Computed values

formula, space group, system, theory, remark, result
tetragonal WGe2 (tungsten digermanide), "I4/mmm, tetragonal", "neutral H interstitial, calculated in a cell of 48 atoms", DFT (PBEsol), -, average DOS within approximately ±0.4 eV of the Fermi level 0.264 states/eV per atom
tetragonal Al2 Rh1, "P4/mmm, tetragonal", "neutral Al-site vacancy, calculated in a cell of 24 atoms", DFT (PBE), -, average DOS within approximately ±0.4 eV of the Fermi level 0.369 states/eV per atom
monoclinic Hf2 Nb1 O8 Ti1, "C2/m, monoclinic", "F substitutional on O (next to 2 Hf and 1 Nb), 6.25% F-doped", r2SCAN meta-GGA, doubtful, average DOS within approximately ±0.4 eV of the Fermi level 0.421 states/eV per atom
rhombohedral Cd1 In2 Li4 Pd1, "R3m, rhombohedral", "neutral Cd-on-Li antisite (site 2 of 4), calculated in a cell of 32 atoms", LAK, -, average DOS within approximately ±0.4 eV of the Fermi level 0.310 states/eV per atom
orthorhombic Hf3 N4 Zr1, "Pmmm, orthorhombic", "C substitutional on N (site 1 of 3), 12.5% C-doped", DFT (PBEsol), -, average DOS within approximately ±0.4 eV of the Fermi level 0.291 states/eV per atom
rhombohedral Al1 Ga1 P1 Sb1, "R3m, rhombohedral", "neutral Ga-site vacancy, -2.25% biaxial strain in the (0001) plane of the ordered structure, 28-atom supercell", r2SCAN meta-GGA, -, average DOS within approximately ±0.4 eV of the Fermi level 0.236 states/eV per atom
trigonal C1 Ge5 Si6, "P3m1, trigonal", -, optB86b-vdW, -, average DOS within approximately ±0.4 eV of the Fermi level 0.083 states/eV per atom
cubic Laves phase TiCo2, -, -, DFT (PBE), -, average DOS within approximately ±0.4 eV of the Fermi level 1.388 states/eV per atom
Cu (copper), -, "substitutional Hf, 1 in every 27 substituted", DFT (PBEsol), -, average DOS within approximately ±0.4 eV of the Fermi level 0.338 states/eV per atom
ZrTiSi2, Pmn21, "Hf substituting for Zr, 12.5% Hf", DFT (PBE), -, average DOS within approximately ±0.4 eV of the Fermi level 0.380 states/eV per atom
trigonal As1 In2 N1, "P3m1, trigonal", "S substitutional on N, 1 in every 9 substituted", DFT (PBEsol), -, average DOS within approximately ±0.4 eV of the Fermi level 0.166 states/eV per atom
hexagonal C1 Si5, "P-6m2, hexagonal", -, DFT-LDA, -, average DOS within approximately ±0.4 eV of the Fermi level 0.135 states/eV per atom
monoclinic C3 Ta1 Ti1 W1, "Pm, monoclinic", "neutral Ti-site vacancy (site 1 of 2), calculated in a cell of 24 atoms", DFT (PBEsol), -, average DOS within approximately ±0.4 eV of the Fermi level 0.294 states/eV per atom
Li2In2Ta3NbN8, C222, -, r2SCAN meta-GGA, "doubtful: the average over energy may be far from the value at the Fermi level itself, and can even change the other way", average DOS within approximately ±0.4 eV of the Fermi level 0.246 states/eV per atom
hexagonal Al1 C2 W3, "P6_3/mmc, hexagonal", "Ga substitutional on Al, 25% Ga-doped", DFT (PBEsol), -, average DOS within approximately ±0.4 eV of the Fermi level 0.608 states/eV per atom
orthorhombic Hf2 Nb1 Si8 Ti5, "Pmm2, orthorhombic", "Na substitutional on Hf (site 1 of 2), 1 in every 4 substituted", r2SCAN meta-GGA, -, average DOS within approximately ±0.4 eV of the Fermi level 0.529 states/eV per atom
monoclinic C6 Nb1 Ta5, "P2/m, monoclinic", "Hf substitutional on Ta (site 3 of 3), 1 in every 10 substituted", SCAN, -, average DOS within approximately ±0.4 eV of the Fermi level 0.294 states/eV per atom
rhombohedral Ge2 Si1 Sn1, "R3m, rhombohedral", -, DFT-LDA, -, average DOS within approximately ±0.4 eV of the Fermi level 0.078 states/eV per atom
monoclinic C3 Hf2 V1, "P2/m, monoclinic", "Sc substitutional on Hf (site 2 of 3), 25% Sc-doped", DFT (PBEsol), -, average DOS within approximately ±0.4 eV of the Fermi level 0.295 states/eV per atom
tetragonal As2 Fe2 K1, "I4/mmm, tetragonal", "Pt substitutional on Fe, 1 in every 10 substituted", r2SCAN meta-GGA, doubtful, average DOS within approximately ±0.4 eV of the Fermi level 0.425 states/eV per atom; spin polarization near the Fermi level -0.77 %; net spin magnetisation per cell 1.722 Bohr magnetons; highest spin moment of any atom 2.371 Bohr magnetons
hexagonal La3 O6 Ti1, "P-62m, hexagonal", -, LAK, -, average DOS within approximately ±0.4 eV of the Fermi level 0.392 states/eV per atom; spin polarization near the Fermi level 56.93 %; highest spin moment of any atom 0.555 Bohr magnetons
orthorhombic C1 Ge3 Si2, "Imm2, orthorhombic", "neutral Ge-site vacancy (next to 4 Si), calculated in a cell of 30 atoms", GFN1-xTB (tight binding), -, average DOS within approximately ±0.4 eV of the Fermi level 0.070 states/eV per atom
rhombohedral As1 B2 N1, "R3m, rhombohedral", -, DFT (PBEsol), -, average DOS within approximately ±0.4 eV of the Fermi level 0.062 states/eV per atom
Sc2PBr2Cl, Pmmm, -, DFT-LDA, -, average DOS within approximately ±0.4 eV of the Fermi level 0.344 states/eV per atom; modulus of rigidity (Hill average) 39.38 GPa; Hill Young's modulus EH 99.40 GPa; maximum phonon frequency at Γ (simulation cell) 286.8 cm⁻¹